Computed values

formula, system, theory, remark, ¹⁷O quadrupole coupling constant (C_Q) [MHz], electric field gradient asymmetry parameter
a-InGaZnO4 model prepared by cooling at 3 K/ps, "O atom (neighbours Ga at 1.81 Å (which has 4 O), Zn at 1.88 Å (4 O), In at 2.10 Å (5 O); 3.72 Å from the defect) at an O vacancy holding one H (charge -1; as H on metal; the missing O was bonded to 2 In and 1 Zn; nearest metals Zn at 1.4 Å, Ga at 1.5 Å, In at 2.4 Å, Zn at 2.9 Å and Zn at 3.5 Å)", LAK on r2SCAN geometries, "such values missed their lab check; a learned potential made the glass; metals trap two of the electrons, and in HSE06 such forms are almost never as stable as charge +1", 5.20, 0.39